DFT results

PBEsol gives S_{I} (site 1 of 2) in Cu₄I₃Cl (P4̄2m) (ε_biaxial = -1%, strain plane (001) in the ordered-cell basis, S doping level 16.7%) (remark: doubtful) a c of 5.643 angstrom.
r2SCAN predicts that La_{Ca} in CaGa₄ (I4/mmm) (1 in every 9 substituted) (remark: doubtful: two programs disagree under PBEsol) has a c of 10.60 angstrom.
r2SCAN gives Al_{In} in CuInCl₄ (I4̄) (x_Al = 20%) a c of 10.66 angstrom and an average nearest-neighbor distance at the 4-coordinate dopant site of 2.155 angstrom.
PBEsol gives Be substituting for Sn in SnS2 (I41/amd) (1 in 8) a c of 10.01 angstrom, an average nearest-neighbor distance at the 6-coordinate dopant site of 2.412 angstrom and a change in average atomic volume of -0.586 %.
HSE06 predicts that Te substituting for Cl in LiAgCl2 (P-4m2) (1 in 16) has a c of 5.948 angstrom, an average nearest-neighbor distance at the 4-coordinate dopant site of 2.705 angstrom and a change in average atomic volume of 0.933 %.
r2SCAN gives Zn_{Cu} in delafossite CuFeO₂ (R3̄m) (x_Zn = 25%) (remark: doubtful: two programs disagree under PBEsol) a c of 17.32 angstrom and a change in average atomic volume of 0.704 %.
HSE06 predicts that Al substituting for Bi in tetragonal zircon BiVO4 (I41/amd) (1 in 6) has a c of 6.312 angstrom and a change in average atomic volume of 3.301 %.
r2SCAN predicts that Pb substituting for In in Au4InBi (Cmcm) (25% Pb) (remark: doubtful: two programs disagree under PBEsol) has a c of 6.995 angstrom.